r2SCAN meta-GGA run on La₄RhPd in P4/mcc finished: density of states within about 0.4 eV of the Fermi energy = 1.084 states/eV per atom
GGA-PBEsol run on Mn₅B₃ in Fmmm, carbon atom occupying a boron lattice site (C_B) (10-fold site), 1 of 12 replaced finished: length of lattice vector a = 7.447 Å, lattice parameter b = 7.447 Å, c = 9.909 Å, average nearest-neighbor distance at the 10-coordinate dopant site = 2.245 Å, change in cell volume per atom = -0.518 %
r2SCAN meta-GGA run on In₃GaAl₃N₇ in R3m, neutral vacancy on the indium sublattice (V_In) (site 2 of 3), 42 atoms per supercell finished: cell spin magnetic moment = 3 μB, highest spin magnetic moment among all atomic sites = 0.658 μB
r2SCAN meta-GGA run on SiO2 in Ibam, Cd substituting for Si (site 2 of 2), 16.7% Cd finished: length of lattice vector a = 4.957 Å, lattice parameter b = 10.88 Å, c = 8.902 Å, average nearest-neighbor distance at the 4-coordinate dopant site = 2.158 Å, change in cell volume per atom = 2.838 %
r2SCAN meta-GGA run on Zr₂Pt₃NiSi₄ in P-4m2, neutral vacancy on the silicon sublattice (V_Si) (site 2 of 3), 40-site supercell, all Δμ = 0 relative to the elemental phases finished: defect formation energy = 1.77 eV
r2SCAN+SOC run on YRh2B2C in I4/mmm, (100) surface, 3.7 Å film (remark: doubtful: it includes the strain energy of another functional's geometry) finished: surface formation energy = 1.98 J/m^2
HSE06 hybrid DFT run on TaMo₃ in Immm finished: calculated VBM–CBM gap = 0.00 eV
r2SCAN meta-GGA run on FeBi2F8 in C2/m, (010) surface, 7.3 Å film finished: electron affinity = 3.15 eV
GGA-PBEsol run on SrCa₃Au₄ in P4/mmm, neutral calcium-on-gold antisite (Ca_Au), 32-site supercell, all Δμ = 0 relative to the elemental phases finished: defect formation energy = 1.83 eV
GGA-PBEsol run on NbMnCoGa in F-43m (remark: doubtful: the average over energy may be far from the value at the Fermi level itself, and can even change the other way) finished: density of states within about 0.4 eV of the Fermi energy = 0.595 states/eV per atom
HSE06 hybrid DFT run on In₄GaAs₂Sb₃ in Imm2, (010) face, d_slab = 8.9 Å finished: ionization energy = 4.90 eV
MS-PBEl run on HgGeTe in P3m1, Ga substituting for Hg, 25% Ga finished: density of states within about 0.4 eV of the Fermi energy = 0.340 states/eV per atom